## LuH$_{2}$Br, two-dimensional crystal
DFT-LDA results
ionization potential: 4.7 eV

## ordered Hf$_{0.5}$Zr$_{0.5}$Ge [Pmc2$_{1}$], arsenic substitutional on germanium (As$_\text{Ge}$) (next to 2 Ge, 4 Hf and 3 Zr), 1 out of 16
r²SCAN results
average DOS within approximately ±0.4 eV of the Fermi level: 0.309 states/eV per atom

## PtRh$_{3}$Sr$_{2}$ [R$\bar{3}$m], neutral rhodium vacancy (V$_\text{Rh}$), calculated in a cell of 24 atoms
HSE results
average DOS within approximately ±0.4 eV of the Fermi level: 0.470 states/eV per atom

## GaZn$_{3}$La$_{4}$ [R$\bar{3}$m]
GGA-PBEsol results
average DOS within approximately ±0.4 eV of the Fermi level: 0.909 states/eV per atom
G$_{Hill}$: 27.30 GPa
VRH-averaged elastic modulus E: 70.06 GPa
C11: 98.60 GPa
C12: 35.38 GPa
C13: 27.72 GPa